Crystal, Symmetry, System, Theory, Remark, Result
4H-SiC, -, "pair made of a P substitutional on Si and a vanadium substitutional on Si, 4H polytype, charge +1, spin 1/2, on the quasi-cubic site of Si and the quasi-cubic site of Si, about C1 symmetry, nucleus: Si with 4 C at 1.87 to 1.89 Å, 3.1 Å from the atom with the most spin", PBEsol on HSE06 geometries, -, integrated spin magnetization in the atom's Voronoi volume 0.012 electrons
gaseous MoF2Cl, -, name: chlorodifluoromolybdenum, binary-encounter-Bethe (BEB) theory on G0W0 levels//ωB97X-D3(BJ), not checked against measurements, electron-impact total ionization cross section (TICS) at 70 eV 10.3 Å²; electron-impact total ionization cross section (TICS) at 100 eV 10.4 Å²; electron-impact total ionization cross section (TICS) at 200 eV 8.74 Å²; electron-impact total ionization cross section (TICS) at 500 eV 5.42 Å²; electron-impact total ionization cross section (TICS) at 1000 eV 3.36 Å²
(111) surface of germanium with every outermost atom terminated by a single hydrogen atom, -, "etch step (*Ge)2Ge(OH)2 + H2O(g) → (*Ge)Ge(OH)3 + *GeH (H2O breaking the Ge-Ge back bond; once the site has reacted with 1 H2O), 1.25 nm² supercell", HSE06-D3(BJ)//r2SCAN+rVV10 with a ωB97M-V cluster correction, r2SCAN+rVV10 missed its lab check on barriers, intrinsic activation barrier (referenced to the adsorbed reactants) 1.72 eV; transition-state energy relative to the separated reactants 1.27 eV; reverse barrier 1.14 eV
"Co(CH2CHCH2)(CO)3* → Co(CH2CHCH)(CO)3* + H* on CoSi2(111), Si-terminated, 5.4 CH3 nm⁻² precoverage", -, 1.49 nm² surface supercell, optB88-vdW//rev-vdW-DF2, the same calculation in rev-vdW-DF2 missed its lab check on clean surfaces' barriers; the surface itself rearranges, transition-state energy relative to the adsorbed reactant 1.49 eV
"Ru(0001), with a quarter layer of O in hcp hollows (2×2)", -, "band of the skeletal bend at N bonded to two C and two Ru (mixed with the rock of CH3 bonded to N; symmetric Ru-N stretch of N bonded to two C and two Ru; the highest in wavenumber of 3 such; one mode per cell) at the reacting site after the step Ti(NMe2)4 → Ti(NMe2)3* + NMe2*, 1.0 nm² cell", DFT-PBEsol, not checked against measurements; the product may have lower forms, IR intensity per cell with the field normal to the surface 0.1 km/mol
α-cristobalite SiO2(101) slab with 4.9 single Si–OH groups per square nanometer of surface, -, "reaction O-H* + Ti(OtBu)4 → O-Ti(OtBu)3* + tBuOH (first ligand exchange), 1.63 nm² surface cell", transition-state theory on rev-vdW-DF2//r2SCAN+rVV10, r2SCAN+rVV10 missed its lab check on barriers, "log10 surface reaction rate constant (s⁻¹, from the adsorbed state, 100 °C) 6.9; log10 surface reaction rate constant (s⁻¹, from the adsorbed state, 200 °C) 8.1; log10 surface reaction rate constant (s⁻¹, from the adsorbed state, 300 °C) 9.0; log10 surface reaction rate constant (s⁻¹, from the adsorbed state, 400 °C) 9.5"
wurtzite ZnO, "P63mc, No. 186", "Li_Zn-V_O pair, charge 0, spin 1/2, about Cs symmetry, nucleus: O with 4 Zn at 1.94 to 2.00 Å, 3.22 Å from the atom with the most spin, mean of 2 alike", r2SCAN on HSE06 geometries, this charge is never the stable one, ¹⁷O quadrupole coupling constant -0.81 MHz; integrated spin magnetization in the atom's Voronoi volume 0.034 electrons
atomic Co adsorbed on Co/Si-terminated CoSi(100) precovered with 15.4 Si per nm², -, 1.56 nm² surface supercell, rev-vdW-DF2, this method missed its lab check on clean surfaces; the surface itself rearranges; the layer is metastable; the clean surface's cell may differ in width, "E_ads − E_ads(clean surface), positive if weaker -2.27 eV"